formula	system	theory	remark	result
H-terminated Ge(100)-(2×1), one H per dimer atom, after substituting Br for 6.3 H per nm²	reaction H(surface) + HBr(g) → Br(surface) + H2(g), 1.28 nm² surface cell	(RPA+rSE)@PBEsol//r2SCAN+rVV10	r2SCAN+rVV10 missed its lab check on metals	average reaction energy from zero to this coverage -0.88 eV
clean Ru(10-10) surface after uptake of 1.1 N atoms/nm²	reaction 1/2 N2(g) → N(surface), 0.92 nm² surface cell	rev-vdW-DF2//r2SCAN+rVV10	r2SCAN+rVV10 missed its lab check; r2SCAN+rVV10's magnetism here may be an artefact	average reaction energy from zero to this coverage -0.75 eV
β-Si3N4(10-10) with 6.0 × 10¹⁴ H atoms/cm² adsorbed on the previously clean surface	reaction H(g) → H(surface), 1.32 nm² surface cell	HSE06//r2SCAN+rVV10	not checked against measurements; a rebuilt layer, which a real surface needn't reach	average reaction energy from zero to this coverage -3.93 eV
initially pristine α-Al2O3(1-102) after substitution of 2 Br for each of 0.8 O atoms per nm²	reaction O(surface) + 2 HBr(g) → 2 Br(surface) + H2O(g), 1.22 nm² surface cell	HSE06//r2SCAN+rVV10	not checked against measurements	average reaction energy from zero to this coverage -0.87 eV
initially bare CoSi2(111), ending in a Si-Co-Si trilayer, after adsorbing 3.6 F per nm²	reaction HF(g) → F(surface) + 1/2 H2(g), 1.10 nm² cell	RPBE//r2SCAN+rVV10	not checked against measurements	average reaction energy from zero to this coverage -0.97 eV
AlN(10-10) slab, initially bare, with Cl surface coverage of 8.6 atoms per square nanometre	reaction 1/2 Cl2(g) → Cl(surface), 0.93 nm² surface cell	RPBE//r2SCAN+rVV10	not checked against measurements; a rebuilt layer, which a real surface needn't reach	average reaction energy from zero to this coverage -1.46 eV; mean ΔE_rxn from 6.5 nm⁻² up to this coverage -0.18 eV
clean Au(100) surface after uptake of 0.7 F atoms/nm²	reaction 1/2 F2(g) → F(surface), 1.34 nm² surface cell	RPBE//r2SCAN+rVV10	r2SCAN+rVV10 missed its lab check	average reaction energy from zero to this coverage -1.61 eV
rearranged form of bare monoclinic ZrO2(001), after replacing 11.2 O per nm² by S	reaction O(surface) + H2S(g) → S(surface) + H2O(g), 1.07 nm² surface cell	rev-vdW-DF2//r2SCAN+rVV10	not checked against measurements; a rebuilt layer, which a real surface needn't reach	average reaction energy from zero to this coverage 0.30 eV; mean ΔE_rxn from 8.4 nm⁻² up to this coverage 0.53 eV